Calculated properties

- Pb2 S1 Se1, 2D sheet, in-plane εxx = εyy = -0.8%: HSEsol calculated band gap Eg 1.77 eV
- Cr2 Nb6 Sn1 (Imm2, #44), +3% (001) biaxial strain: WC density of electronic states g(E) within roughly 0.2 eV on either side of the Fermi level 1.118 states/eV per atom
- Mg5 Zr4 (I4/mmm, #139), +1% (110) biaxial strain: MACE-MPA-0 (machine-learned potential) strain energy per atom 1.027 meV/atom, average in-plane normal stress (+ tensile, − compressive) 0.706 GPa
- Al1 Fe2 Ga1 Rh2 Ti2 (P4̄m2, #115): PBEsol minimum optical phonon frequency ω_min at the Γ point (imaginary modes negative) 148.3 cm-1
- Al1 F6 Ir1 (R3̄, #148): RPA@r2SCAN ΔEf -2.55 eV per atom
- Ge6 Pt6 Ti1 (P6/mmm, #191): HISS density of electronic states g(E) within roughly 0.4 eV on either side of the Fermi level 0.310 states/eV per atom, spin polarization ratio near the Fermi energy 4.43 %, maximum local spin moment 1.565 μB
- C6 Ir2 Mg1 (Cmmm, #65): PBEsol calculated band gap Eg 0.00 eV
- Pt1 Se2 Te2 V1 (P3m1, #156): PBEsol+SOC magnetic moment 0.23 μB per atom